Computed values

When HfZrTi₂Si₄ (space group Pm) is calculated with PBEsol, the density of states within about 0.2 eV of the Fermi level is 0.284 states/eV per atom. We ran LDA on IrPdNi₂Si₂Ge₂ (space group Pm) (ε_biax = -0.75% in the (001) plane) and found that its density of states within about 0.2 eV of the Fermi level is 0.304 states/eV per atom. When NiAuSn2 (space group P-3m1) is calculated with BLYP, the density of states within about 0.2 eV of the Fermi level is 0.545 states/eV per atom and the mean Fermi velocity is 6.499 10⁵ m/s. When In₃Sb (space group Pmm2) (ε_biax = -2.4% in the (100) plane) is calculated with r2SCAN (remark: doubtful), the density of states within about 0.2 eV of the Fermi level is 0.416 states/eV per atom, the mean Fermi velocity is 7.941 10⁵ m/s and the energy relative to the unstrained cell is 7.193 meV/atom. We ran LDA on Ag6PAs (space group P4/mmm) and found that its density of states within about 0.2 eV of the Fermi level is 0.328 states/eV per atom. We ran PBEsol on NiAu (space group R-3m) and found that its density of states within about 0.2 eV of the Fermi level is 1.238 states/eV per atom, its mean Fermi velocity is 2.895 10⁵ m/s, its spin polarisation near the Fermi level is -61.38 % and its largest spin moment on one atom is 0.356 μB. When NiSi2 (space group Fm-3m) (-2.4% biaxial strain in the (110) plane) is calculated with r2SCAN, the density of states within about 0.2 eV of the Fermi level is 0.261 states/eV per atom and the mean Fermi velocity is 6.524 10⁵ m/s. We ran PBE on nickel monoarsenide (space group P6₃/mmc) (using the MnAs cell parameters) and found that its density of states within about 0.2 eV of the Fermi level is 0.603 states/eV per atom, its mean Fermi velocity is 5.439 10⁵ m/s and its largest spin moment on one atom is 0.000 μB.